{"compound": "Nb₅W₂", "space_group": "I4/mmm", "method": "r2SCAN meta-GGA", "enthalpy of formation [eV/atom]": -0.01}
{"compound": "MnNi₁₂Sb₃", "space_group": "P4/mmm", "method": "r2SCAN meta-GGA", "enthalpy of formation [eV/atom]": -0.12}
{"compound": "RbNdS2", "space_group": "R-3m", "method": "r2SCAN+rVV10", "enthalpy of formation [eV/atom]": -2.13}
{"compound": "rhombohedral Al₄C₃", "experimental value": "formation enthalpy = -207.28 kJ/mol (298 K)", "method": "revTPSS", "enthalpy of formation [eV/atom]": -0.15}
{"compound": "rock-salt ScSe", "space_group": "Fm3̄m", "method": "r2SCAN meta-GGA", "enthalpy of formation [eV/atom]": -1.80}
{"compound": "garnet-type Ca₃O₁₂Te₂Zn₃", "method": "r2SCAN+rVV10", "enthalpy of formation [eV/atom]": -2.16}
{"compound": "ordered Hg₀.₇₅Zn₀.₂₅Se", "space_group": "I4̄2m", "method": "r2SCAN+rVV10", "enthalpy of formation [eV/atom]": -0.37}
{"compound": "Cs2Cd2Te2S", "space_group": "C2/m", "method": "r2SCAN+rVV10", "enthalpy of formation [eV/atom]": -1.01}